Q: What does r²SCAN+rVV10 give for a surface N atom (bonded to 2 H and Al, and to Al of the adsorbate; donating 2 H bonds to N; level with the adsorbate-free surface's top heavy atom) beside the adsorbed product of the step N-AlEt2* + NH3 → N-AlEt(NH2)* + C2H6 (earlier: AlEt3 monomer binds at N-H and loses Et as C2H6) on AlN(10-10) with coadsorbed NH<sub>2</sub> and H, one on each first-layer Al and N atom, respectively (coverage 1.08 × 10¹⁴ cm⁻²) (remark: the product may have lower forms)?
A: The r(N-H) is 1.02 Å, the r(N-Al) is 1.88 Å, the surface–adsorbate N–Al bond length is 1.94 Å and the shortest donated H···N hydrogen-bond length is 2.18 Å.

Q: What does r²SCAN ΔSCF on r²SCAN+rVV10 geometries give for a Cl atom (in Cl4W; bonded to W; one of 4 alike) of the adsorbed product of the step N-H* + WCl5 → N-WCl4* + HCl on NH<sub>2</sub>- and NH-covered beta-phase Si<sub>3</sub>N<sub>4</sub>(0001) (6.0 and 6.0 per nm², respectively) (coverage 0.67 × 10¹⁴ cm⁻²) (remark: not checked against measurements; the product may have lower forms)?
A: The E<sub>B</sub>(Cl 2p3/2) − E<sub>B</sub>(Cl 2p3/2, Cl bonded to H in HCl gas) is -5.39 eV, the Cl 2p3/2 binding-energy shift excluding final-state relaxation, relative to Cl bound to H in gaseous HCl is -2.72 eV and the screening term in ΔE<sub>B</sub>(Cl 2p3/2) relative to H-bound Cl in HCl(g) is -2.67 eV.

Task: estimate the harmonic transition-state theory on RPBE//rev-vdW-DF2 result for the reaction Pt(cyclo[CH2CH2CHCHCH2CHCHCH])(CH3)2* → Pt(CH3)2* + cyclo[CH2CH2CHCHCH2CHCHCH]* on Si-terminated PtSi(011) (axes b < a < c) (remark: the saddle is mainly another motion than the bond's breaking).
Answer: log₁₀ of the forward rate constant k<sub>f</sub> (s⁻¹) at 200 °C 3.3, log₁₀ of the forward rate constant k<sub>f</sub> (s⁻¹) at 300 °C 5.1 and log₁₀ of the forward rate constant k<sub>f</sub> (s⁻¹) at 400 °C 6.3

Task: estimate the PBEsol ΔSCF on r²SCAN+rVV10 geometries result for a Zn atom (in HOZn; bonded to O, and to 3 O of the surface) of the adsorbed product of the step O-ZnEt* + H2O → O-Zn(OH)* + C2H6 (earlier: ZnEt2 binds at O-H and loses Et as C2H6) on amorphous InGaZnO4 with 6.9 OH per nm² (coverage 0.86 per nm²) (remark: not checked against measurements; one small patch, and a learned potential made the glass; the surface is metastable, as it has a lower form; the product may have lower forms).
Answer: core-level Zn 2p3/2 binding-energy shift (relative to Zn bonded to 2 C in gaseous ZnEt2) -1.66 eV

Task: estimate the PBEsol on r²SCAN geometries result for the recoil ejection of O from the surface of bare rutile GeO2(110) (outermost O atom with 2 O-Ge bonds to the surface, recoil along the outward surface normal, 1.07 nm² cell, 0 K) (remark: not checked against measurements).
Answer: rigid dissociation energy for loss of neutral O (no atoms relaxed) 6.60 eV

Task: estimate the DD-PBE0 on HSE06 geometries result for a vacancy of O next to interstitial H in monoclinic HfO2 in P21/c (charge -2, spin 1/2, on the O site with 4 Hf at a mean 2.20 Å, about C1 symmetry, nucleus: Hf with 6 O at 2.09 to 2.27 Å, with the most spin).
Answer: local spin population from Voronoi analysis 0.243 electrons

Task: estimate the DD-PBE0 result for the N dopant at the O site of amorphous In-Zn-O with cation ratio In:Zn = 2:1 (parent site O, CN = 4: Zn 1.98 Å, In 2.12 Å, In 2.12 Å, In 2.59 Å, Fermi level: CBM, references: ½N<sub>2</sub>, ½O<sub>2</sub>) (remark: a learned potential made the glass; not checked against measurements, and a related check on crystals missed; a single hole may be bound too weakly; one site in one model).
Answer: defect formation energy, q = 0 4.87 eV

Task: estimate the rev-vdW-DF2//r²SCAN+rVV10 result for RuO4 adsorbed on a full inhibitor layer of butanal (bound by butanal → C4H7O* + ½ H2; 3.8 per nm²) on bare ruthenium(0001) (1.57 nm² supercell) (remark: not checked against measurements; it binds more strongly between the inhibitors; the adsorbed precursor is ionized, so this holds only at about one per cell).
Answer: molecular adsorption energy, E(surface + molecule) − E(surface) − E(molecule) -0.91 eV

Q: What does RPBE-D3//r²SCAN+rVV10 give for NH<sub>3</sub> on α-quartz SiO<sub>2</sub>(0001) with 9.7 geminal silanols per nm² (not dissociated, surface concentration 0.70E14 cm-2) (remark: the same calculation in r2SCAN+rVV10 missed its lab check)?
A: The E<sub>ad</sub> (negative values indicate attraction to the surface) is -0.49 eV.

Task: estimate the B2GP-PLYP-D3(BJ)//ωB97X-D3(BJ) result for the gas-phase dissociation Si(vinyl)Cl2 → Si(vinyl)Cl + Cl (remark: not checked against measurements).
Answer: dissociation energy at 0 K 3.23 eV

Task: estimate the PBEsol on HSE06 geometries result for a substitutional Pt atom (Pt<sub>Si</sub>) in Si-I (charge -1, spin 1/2, about C1 symmetry, nucleus: Si with 4 Si at 2.34 to 2.36 Å, 3.86 Å from the atom with the most spin) (remark: not the lowest state that a search found; the ground state is unsure).
Answer: local spin population from Voronoi analysis 0.031 electrons

Q: What does a mean-field microkinetic model on RPBE//rev-vdW-DF2 (worse than guessing on published processes) give for thermal atomic layer deposition of CoAl on the Al/Co-terminated CoAl(110) surface with Co(CH<sub>2</sub>CHCH<sub>2</sub>)(CO)<sub>3</sub> followed by Al(N(CH<sub>3</sub>)<sub>2</sub>)3 and finally H<sub>2</sub> (doses: 10 Pa for 2 s then 100 Pa for 10 s then 100 Pa for 10 s, with 5 s purges) (remark: this model missed its lab check; growth from the precursor alone may be false; the model has no sink for the precursor's carbon, so any that stays limits growth; no growth of CoAl; that may be false, as this functional puts deposition too far uphill; the amount may depend on the film's assumed reach; not yet steady)?
A: The net areal density of Al atoms added per cycle at 400 °C is 0.17 atoms/nm² and the net areal density of Co atoms added per cycle at 400 °C is 0.00 atoms/nm².